compound  system  method  remark  result
gaseous AsCl2(NCO)  name: dichloro(isocyanato)arsine  binary-encounter-Bethe (BEB) theory on G0W0 levels//ωB97X-D3(BJ)  not checked against measurements  rate coefficient for ionization by electron impact (Maxwell–Boltzmann distribution, k_BT_e = 2 eV) 2.3e-16 m³/s; rate coefficient for ionization by electron impact (Maxwell–Boltzmann distribution, k_BT_e = 3 eV) 2.3e-15 m³/s; rate coefficient for ionization by electron impact (Maxwell–Boltzmann distribution, k_BT_e = 5 eV) 1.7e-14 m³/s; rate coefficient for ionization by electron impact (Maxwell–Boltzmann distribution, k_BT_e = 10 eV) 9.5e-14 m³/s
gaseous AlBr3(thf)  name: tribromo(tetrahydrofuran)aluminium  binary-encounter-Bethe (BEB) theory on G0W0 levels//ωB97X-D3(BJ)  not checked against measurements  rate coefficient for ionization by electron impact (Maxwell–Boltzmann distribution, k_BT_e = 2 eV) 8.2e-16 m³/s; rate coefficient for ionization by electron impact (Maxwell–Boltzmann distribution, k_BT_e = 3 eV) 6.7e-15 m³/s; rate coefficient for ionization by electron impact (Maxwell–Boltzmann distribution, k_BT_e = 5 eV) 4.2e-14 m³/s; rate coefficient for ionization by electron impact (Maxwell–Boltzmann distribution, k_BT_e = 10 eV) 2.1e-13 m³/s
gaseous IrCp(CO)(thf)  name: carbonyl(cyclopentadienyl)(tetrahydrofuran)iridium  binary-encounter-Bethe (BEB) theory on G0W0 levels//ωB97X-D3(BJ)  not checked against measurements  rate coefficient for ionization by electron impact (Maxwell–Boltzmann distribution, k_BT_e = 2 eV) 3.1e-15 m³/s; rate coefficient for ionization by electron impact (Maxwell–Boltzmann distribution, k_BT_e = 3 eV) 1.5e-14 m³/s; rate coefficient for ionization by electron impact (Maxwell–Boltzmann distribution, k_BT_e = 5 eV) 6.9e-14 m³/s; rate coefficient for ionization by electron impact (Maxwell–Boltzmann distribution, k_BT_e = 10 eV) 2.9e-13 m³/s
gaseous Al(MeCp)  name: (methylcyclopentadienyl)aluminium  binary-encounter-Bethe (BEB) theory on G0W0 levels//ωB97X-D3(BJ)  not checked against measurements  rate coefficient for ionization by electron impact (Maxwell–Boltzmann distribution, k_BT_e = 2 eV) 1.3e-15 m³/s; rate coefficient for ionization by electron impact (Maxwell–Boltzmann distribution, k_BT_e = 3 eV) 7.5e-15 m³/s; rate coefficient for ionization by electron impact (Maxwell–Boltzmann distribution, k_BT_e = 5 eV) 3.7e-14 m³/s; rate coefficient for ionization by electron impact (Maxwell–Boltzmann distribution, k_BT_e = 10 eV) 1.5e-13 m³/s
gaseous Co(SiH3)  name: (silyl)cobalt  binary-encounter-Bethe (BEB) theory on G0W0 levels//ωB97X-D3(BJ)  not checked against measurements  rate coefficient for ionization by electron impact (Maxwell–Boltzmann distribution, k_BT_e = 2 eV) 5.4e-16 m³/s; rate coefficient for ionization by electron impact (Maxwell–Boltzmann distribution, k_BT_e = 3 eV) 3.3e-15 m³/s; rate coefficient for ionization by electron impact (Maxwell–Boltzmann distribution, k_BT_e = 5 eV) 1.7e-14 m³/s; rate coefficient for ionization by electron impact (Maxwell–Boltzmann distribution, k_BT_e = 10 eV) 7.5e-14 m³/s
gaseous BH2(NH2)  name: aminoborane  binary-encounter-Bethe (BEB) theory on G0W0 levels//ωB97X-D3(BJ)  not checked against measurements  rate coefficient for ionization by electron impact (Maxwell–Boltzmann distribution, k_BT_e = 2 eV) 8.1e-17 m³/s; rate coefficient for ionization by electron impact (Maxwell–Boltzmann distribution, k_BT_e = 3 eV) 8.3e-16 m³/s; rate coefficient for ionization by electron impact (Maxwell–Boltzmann distribution, k_BT_e = 5 eV) 6.2e-15 m³/s; rate coefficient for ionization by electron impact (Maxwell–Boltzmann distribution, k_BT_e = 10 eV) 3.5e-14 m³/s
gaseous As(SH)2  name: bis(sulfanyl)arsenic  binary-encounter-Bethe (BEB) theory on G0W0 levels//ωB97X-D3(BJ)  not checked against measurements  rate coefficient for ionization by electron impact (Maxwell–Boltzmann distribution, k_BT_e = 2 eV) 7.8e-16 m³/s; rate coefficient for ionization by electron impact (Maxwell–Boltzmann distribution, k_BT_e = 3 eV) 5e-15 m³/s; rate coefficient for ionization by electron impact (Maxwell–Boltzmann distribution, k_BT_e = 5 eV) 2.6e-14 m³/s; rate coefficient for ionization by electron impact (Maxwell–Boltzmann distribution, k_BT_e = 10 eV) 1.1e-13 m³/s
gaseous In(NMe3)  name: (trimethylamine)indium  binary-encounter-Bethe (BEB) theory on G0W0 levels//ωB97X-D3(BJ)  not checked against measurements  rate coefficient for ionization by electron impact (Maxwell–Boltzmann distribution, k_BT_e = 2 eV) 5.3e-15 m³/s; rate coefficient for ionization by electron impact (Maxwell–Boltzmann distribution, k_BT_e = 3 eV) 1.6e-14 m³/s; rate coefficient for ionization by electron impact (Maxwell–Boltzmann distribution, k_BT_e = 5 eV) 5.1e-14 m³/s; rate coefficient for ionization by electron impact (Maxwell–Boltzmann distribution, k_BT_e = 10 eV) 1.6e-13 m³/s
gaseous SF6  name: sulfur hexafluoride  binary-encounter-Bethe (BEB) theory on G0W0 levels//ωB97X-D3(BJ)  not checked against measurements  rate coefficient for ionization by electron impact (Maxwell–Boltzmann distribution, k_BT_e = 2 eV) 9.9e-18 m³/s; rate coefficient for ionization by electron impact (Maxwell–Boltzmann distribution, k_BT_e = 3 eV) 2.2e-16 m³/s; rate coefficient for ionization by electron impact (Maxwell–Boltzmann distribution, k_BT_e = 5 eV) 3.3e-15 m³/s; rate coefficient for ionization by electron impact (Maxwell–Boltzmann distribution, k_BT_e = 10 eV) 3.1e-14 m³/s
gaseous Zn(SiH3)2  name: bis(silyl)zinc  binary-encounter-Bethe (BEB) theory on G0W0 levels//ωB97X-D3(BJ)  not checked against measurements  rate coefficient for ionization by electron impact (Maxwell–Boltzmann distribution, k_BT_e = 2 eV) 5.3e-16 m³/s; rate coefficient for ionization by electron impact (Maxwell–Boltzmann distribution, k_BT_e = 3 eV) 3.9e-15 m³/s; rate coefficient for ionization by electron impact (Maxwell–Boltzmann distribution, k_BT_e = 5 eV) 2.3e-14 m³/s; rate coefficient for ionization by electron impact (Maxwell–Boltzmann distribution, k_BT_e = 10 eV) 1.1e-13 m³/s
gaseous B(CO)  name: carbonylboron  binary-encounter-Bethe (BEB) theory on G0W0 levels//ωB97X-D3(BJ)  not checked against measurements  rate coefficient for ionization by electron impact (Maxwell–Boltzmann distribution, k_BT_e = 2 eV) 1.3e-16 m³/s; rate coefficient for ionization by electron impact (Maxwell–Boltzmann distribution, k_BT_e = 3 eV) 1e-15 m³/s; rate coefficient for ionization by electron impact (Maxwell–Boltzmann distribution, k_BT_e = 5 eV) 6.5e-15 m³/s; rate coefficient for ionization by electron impact (Maxwell–Boltzmann distribution, k_BT_e = 10 eV) 3.3e-14 m³/s
gaseous CdBr2  name: cadmium dibromide  binary-encounter-Bethe (BEB) theory on G0W0 levels//ωB97X-D3(BJ)  not checked against measurements  rate coefficient for ionization by electron impact (Maxwell–Boltzmann distribution, k_BT_e = 2 eV) 4.1e-16 m³/s; rate coefficient for ionization by electron impact (Maxwell–Boltzmann distribution, k_BT_e = 3 eV) 3.4e-15 m³/s; rate coefficient for ionization by electron impact (Maxwell–Boltzmann distribution, k_BT_e = 5 eV) 2.1e-14 m³/s; rate coefficient for ionization by electron impact (Maxwell–Boltzmann distribution, k_BT_e = 10 eV) 1e-13 m³/s
gaseous SiF2(OEt)  name: ethoxodifluorosilicon  binary-encounter-Bethe (BEB) theory on G0W0 levels//ωB97X-D3(BJ)  not checked against measurements  rate coefficient for ionization by electron impact (Maxwell–Boltzmann distribution, k_BT_e = 2 eV) 1.4e-16 m³/s; rate coefficient for ionization by electron impact (Maxwell–Boltzmann distribution, k_BT_e = 3 eV) 1.3e-15 m³/s; rate coefficient for ionization by electron impact (Maxwell–Boltzmann distribution, k_BT_e = 5 eV) 1e-14 m³/s; rate coefficient for ionization by electron impact (Maxwell–Boltzmann distribution, k_BT_e = 10 eV) 6.5e-14 m³/s
gaseous Pd(MeCp)(allyl)  name: (allyl)(methylcyclopentadienyl)palladium  binary-encounter-Bethe (BEB) theory on Hartree-Fock orbitals with an ωB97M-V threshold  not checked against measurements  rate coefficient for ionization by electron impact (Maxwell–Boltzmann distribution, k_BT_e = 2 eV) 1.5e-15 m³/s; rate coefficient for ionization by electron impact (Maxwell–Boltzmann distribution, k_BT_e = 3 eV) 8.3e-15 m³/s; rate coefficient for ionization by electron impact (Maxwell–Boltzmann distribution, k_BT_e = 5 eV) 4.2e-14 m³/s; rate coefficient for ionization by electron impact (Maxwell–Boltzmann distribution, k_BT_e = 10 eV) 1.9e-13 m³/s
gaseous GeMe3(OSiH3)  name: trimethyl(siloxy)germane  binary-encounter-Bethe (BEB) theory on G0W0 levels//ωB97X-D3(BJ)  not checked against measurements  rate coefficient for ionization by electron impact (Maxwell–Boltzmann distribution, k_BT_e = 2 eV) 3.3e-16 m³/s; rate coefficient for ionization by electron impact (Maxwell–Boltzmann distribution, k_BT_e = 3 eV) 3.2e-15 m³/s; rate coefficient for ionization by electron impact (Maxwell–Boltzmann distribution, k_BT_e = 5 eV) 2.3e-14 m³/s; rate coefficient for ionization by electron impact (Maxwell–Boltzmann distribution, k_BT_e = 10 eV) 1.3e-13 m³/s
gaseous TiCl3(hfac)  name: trichloro(hexafluoroacetylacetonato)titanium  binary-encounter-Bethe (BEB) theory on G0W0 levels//ωB97X-D3(BJ)  not checked against measurements  rate coefficient for ionization by electron impact (Maxwell–Boltzmann distribution, k_BT_e = 2 eV) 3.5e-16 m³/s; rate coefficient for ionization by electron impact (Maxwell–Boltzmann distribution, k_BT_e = 3 eV) 3.6e-15 m³/s; rate coefficient for ionization by electron impact (Maxwell–Boltzmann distribution, k_BT_e = 5 eV) 2.8e-14 m³/s; rate coefficient for ionization by electron impact (Maxwell–Boltzmann distribution, k_BT_e = 10 eV) 1.7e-13 m³/s
gaseous AsCl2(NHMe)  name: dichloro(methylamino)arsine  binary-encounter-Bethe (BEB) theory on G0W0 levels//ωB97X-D3(BJ)  not checked against measurements  rate coefficient for ionization by electron impact (Maxwell–Boltzmann distribution, k_BT_e = 2 eV) 3.9e-16 m³/s; rate coefficient for ionization by electron impact (Maxwell–Boltzmann distribution, k_BT_e = 3 eV) 3.4e-15 m³/s; rate coefficient for ionization by electron impact (Maxwell–Boltzmann distribution, k_BT_e = 5 eV) 2.3e-14 m³/s; rate coefficient for ionization by electron impact (Maxwell–Boltzmann distribution, k_BT_e = 10 eV) 1.2e-13 m³/s
gaseous Ir(acac)(chd)  name: (acetylacetonato)(1,3-cyclohexadiene)iridium  binary-encounter-Bethe (BEB) theory on G0W0 levels//ωB97X-D3(BJ)  not checked against measurements  rate coefficient for ionization by electron impact (Maxwell–Boltzmann distribution, k_BT_e = 2 eV) 2.4e-15 m³/s; rate coefficient for ionization by electron impact (Maxwell–Boltzmann distribution, k_BT_e = 3 eV) 1.4e-14 m³/s; rate coefficient for ionization by electron impact (Maxwell–Boltzmann distribution, k_BT_e = 5 eV) 6.9e-14 m³/s; rate coefficient for ionization by electron impact (Maxwell–Boltzmann distribution, k_BT_e = 10 eV) 3.1e-13 m³/s
gaseous AsHCl2  name: dichloroarsine  binary-encounter-Bethe (BEB) theory on G0W0 levels//ωB97X-D3(BJ)  not checked against measurements  rate coefficient for ionization by electron impact (Maxwell–Boltzmann distribution, k_BT_e = 2 eV) 2.5e-16 m³/s; rate coefficient for ionization by electron impact (Maxwell–Boltzmann distribution, k_BT_e = 3 eV) 2.3e-15 m³/s; rate coefficient for ionization by electron impact (Maxwell–Boltzmann distribution, k_BT_e = 5 eV) 1.6e-14 m³/s; rate coefficient for ionization by electron impact (Maxwell–Boltzmann distribution, k_BT_e = 10 eV) 8.3e-14 m³/s
gaseous Zn(iBu)  name: isobutylzinc  binary-encounter-Bethe (BEB) theory on G0W0 levels//ωB97X-D3(BJ)  not checked against measurements  rate coefficient for ionization by electron impact (Maxwell–Boltzmann distribution, k_BT_e = 2 eV) 8e-16 m³/s; rate coefficient for ionization by electron impact (Maxwell–Boltzmann distribution, k_BT_e = 3 eV) 4.6e-15 m³/s; rate coefficient for ionization by electron impact (Maxwell–Boltzmann distribution, k_BT_e = 5 eV) 2.4e-14 m³/s; rate coefficient for ionization by electron impact (Maxwell–Boltzmann distribution, k_BT_e = 10 eV) 1.1e-13 m³/s
gaseous AlH3(NHMe2)  name: (dimethylamine)trihydridoaluminium  binary-encounter-Bethe (BEB) theory on G0W0 levels//ωB97X-D3(BJ)  not checked against measurements  rate coefficient for ionization by electron impact (Maxwell–Boltzmann distribution, k_BT_e = 2 eV) 3.9e-16 m³/s; rate coefficient for ionization by electron impact (Maxwell–Boltzmann distribution, k_BT_e = 3 eV) 3.1e-15 m³/s; rate coefficient for ionization by electron impact (Maxwell–Boltzmann distribution, k_BT_e = 5 eV) 1.9e-14 m³/s; rate coefficient for ionization by electron impact (Maxwell–Boltzmann distribution, k_BT_e = 10 eV) 9.7e-14 m³/s
gaseous Ni(C2H4)(CO)  name: carbonyl(ethylene)nickel  binary-encounter-Bethe (BEB) theory on Hartree-Fock orbitals with an ωB97M-V threshold  not checked against measurements; its ionization threshold is unsure  rate coefficient for ionization by electron impact (Maxwell–Boltzmann distribution, k_BT_e = 2 eV) 4.8e-16 m³/s; rate coefficient for ionization by electron impact (Maxwell–Boltzmann distribution, k_BT_e = 3 eV) 2.7e-15 m³/s
gaseous SiHMe2  name: hydridodimethylsilicon  binary-encounter-Bethe (BEB) theory on G0W0 levels//ωB97X-D3(BJ)  not checked against measurements  rate coefficient for ionization by electron impact (Maxwell–Boltzmann distribution, k_BT_e = 2 eV) 4.6e-16 m³/s; rate coefficient for ionization by electron impact (Maxwell–Boltzmann distribution, k_BT_e = 3 eV) 3e-15 m³/s; rate coefficient for ionization by electron impact (Maxwell–Boltzmann distribution, k_BT_e = 5 eV) 1.7e-14 m³/s; rate coefficient for ionization by electron impact (Maxwell–Boltzmann distribution, k_BT_e = 10 eV) 8.2e-14 m³/s
gaseous TiCl3(dmae)  name: trichloro(2-dimethylaminoethoxo)titanium  binary-encounter-Bethe (BEB) theory on Hartree-Fock orbitals with an ωB97M-V threshold  not checked against measurements  rate coefficient for ionization by electron impact (Maxwell–Boltzmann distribution, k_BT_e = 2 eV) 3.5e-16 m³/s; rate coefficient for ionization by electron impact (Maxwell–Boltzmann distribution, k_BT_e = 3 eV) 3.5e-15 m³/s; rate coefficient for ionization by electron impact (Maxwell–Boltzmann distribution, k_BT_e = 5 eV) 2.7e-14 m³/s; rate coefficient for ionization by electron impact (Maxwell–Boltzmann distribution, k_BT_e = 10 eV) 1.6e-13 m³/s
gaseous SiF3O  name: trifluorosiloxy radical  binary-encounter-Bethe (BEB) theory on G0W0 levels//ωB97X-D3(BJ)  not checked against measurements  rate coefficient for ionization by electron impact (Maxwell–Boltzmann distribution, k_BT_e = 2 eV) 1.2e-17 m³/s; rate coefficient for ionization by electron impact (Maxwell–Boltzmann distribution, k_BT_e = 3 eV) 2.3e-16 m³/s; rate coefficient for ionization by electron impact (Maxwell–Boltzmann distribution, k_BT_e = 5 eV) 3e-15 m³/s; rate coefficient for ionization by electron impact (Maxwell–Boltzmann distribution, k_BT_e = 10 eV) 2.6e-14 m³/s
gaseous TiF  name: titanium monofluoride  binary-encounter-Bethe (BEB) theory on G0W0 levels//ωB97X-D3(BJ)  not checked against measurements  rate coefficient for ionization by electron impact (Maxwell–Boltzmann distribution, k_BT_e = 2 eV) 8.8e-16 m³/s; rate coefficient for ionization by electron impact (Maxwell–Boltzmann distribution, k_BT_e = 3 eV) 4e-15 m³/s; rate coefficient for ionization by electron impact (Maxwell–Boltzmann distribution, k_BT_e = 5 eV) 1.6e-14 m³/s; rate coefficient for ionization by electron impact (Maxwell–Boltzmann distribution, k_BT_e = 10 eV) 5.6e-14 m³/s
gaseous BHEt  name: ethylhydridoboron  binary-encounter-Bethe (BEB) theory on G0W0 levels//ωB97X-D3(BJ)  not checked against measurements  rate coefficient for ionization by electron impact (Maxwell–Boltzmann distribution, k_BT_e = 2 eV) 3.3e-16 m³/s; rate coefficient for ionization by electron impact (Maxwell–Boltzmann distribution, k_BT_e = 3 eV) 2.2e-15 m³/s; rate coefficient for ionization by electron impact (Maxwell–Boltzmann distribution, k_BT_e = 5 eV) 1.3e-14 m³/s; rate coefficient for ionization by electron impact (Maxwell–Boltzmann distribution, k_BT_e = 10 eV) 6.3e-14 m³/s
gaseous PdCp(allyl)  name: (allyl)(cyclopentadienyl)palladium  binary-encounter-Bethe (BEB) theory on G0W0 levels//ωB97X-D3(BJ)  not checked against measurements  rate coefficient for ionization by electron impact (Maxwell–Boltzmann distribution, k_BT_e = 2 eV) 1.6e-15 m³/s; rate coefficient for ionization by electron impact (Maxwell–Boltzmann distribution, k_BT_e = 3 eV) 9.4e-15 m³/s; rate coefficient for ionization by electron impact (Maxwell–Boltzmann distribution, k_BT_e = 5 eV) 4.8e-14 m³/s; rate coefficient for ionization by electron impact (Maxwell–Boltzmann distribution, k_BT_e = 10 eV) 2.2e-13 m³/s
gaseous AsOBr3  name: tribromooxoarsenic  binary-encounter-Bethe (BEB) theory on G0W0 levels//ωB97X-D3(BJ)  not checked against measurements  rate coefficient for ionization by electron impact (Maxwell–Boltzmann distribution, k_BT_e = 2 eV) 3.6e-16 m³/s; rate coefficient for ionization by electron impact (Maxwell–Boltzmann distribution, k_BT_e = 3 eV) 3.4e-15 m³/s; rate coefficient for ionization by electron impact (Maxwell–Boltzmann distribution, k_BT_e = 5 eV) 2.4e-14 m³/s; rate coefficient for ionization by electron impact (Maxwell–Boltzmann distribution, k_BT_e = 10 eV) 1.2e-13 m³/s
gaseous Y(NH2)3  name: triamidoyttrium  binary-encounter-Bethe (BEB) theory on G0W0 levels//ωB97X-D3(BJ)  not checked against measurements  rate coefficient for ionization by electron impact (Maxwell–Boltzmann distribution, k_BT_e = 2 eV) 7.6e-16 m³/s; rate coefficient for ionization by electron impact (Maxwell–Boltzmann distribution, k_BT_e = 3 eV) 4.9e-15 m³/s; rate coefficient for ionization by electron impact (Maxwell–Boltzmann distribution, k_BT_e = 5 eV) 2.6e-14 m³/s; rate coefficient for ionization by electron impact (Maxwell–Boltzmann distribution, k_BT_e = 10 eV) 1.1e-13 m³/s
gaseous LuOCl  name: chlorooxolutetium  binary-encounter-Bethe (BEB) theory on G0W0 levels//ωB97X-D3(BJ)  not checked against measurements  rate coefficient for ionization by electron impact (Maxwell–Boltzmann distribution, k_BT_e = 2 eV) 4e-16 m³/s; rate coefficient for ionization by electron impact (Maxwell–Boltzmann distribution, k_BT_e = 3 eV) 3e-15 m³/s; rate coefficient for ionization by electron impact (Maxwell–Boltzmann distribution, k_BT_e = 5 eV) 1.7e-14 m³/s; rate coefficient for ionization by electron impact (Maxwell–Boltzmann distribution, k_BT_e = 10 eV) 8e-14 m³/s
gaseous InCl2(OEt)  name: dichloro(ethoxo)indium  binary-encounter-Bethe (BEB) theory on G0W0 levels//ωB97X-D3(BJ)  not checked against measurements  rate coefficient for ionization by electron impact (Maxwell–Boltzmann distribution, k_BT_e = 2 eV) 3e-16 m³/s; rate coefficient for ionization by electron impact (Maxwell–Boltzmann distribution, k_BT_e = 3 eV) 2.9e-15 m³/s; rate coefficient for ionization by electron impact (Maxwell–Boltzmann distribution, k_BT_e = 5 eV) 2.1e-14 m³/s; rate coefficient for ionization by electron impact (Maxwell–Boltzmann distribution, k_BT_e = 10 eV) 1.2e-13 m³/s